Task: estimate the r2SCAN with HSE06 band edges result for a substitutional Ta impurity at the Y site in trigonal YOF (remark: the carriers may be the host's own; a charge may not be stable; a further charge may be stable).
Answer: q_min (lowest stable charge state) -3 e

Q: What does r2SCAN with HSE06 band edges give for the As interstitial in ferroelectric NbLiO₃ (remark: a lower state may be missing; a charge may not be stable; a further charge may be stable)?
A: The q_min (lowest stable charge state) is -1 e.

Task: estimate the DD-RSH-CAM result for the Mn interstitial in β-Si₃N₄ (remark: a lower state may be missing; the carriers may be the host's own; a charge may not be stable; this method missed its lab check).
Answer: q_min (lowest stable charge state) -3 e

Task: estimate the HSE result for a substitutional Hf impurity at the W site in 2H-WSe₂.
Answer: q_min (lowest stable charge state) -2 e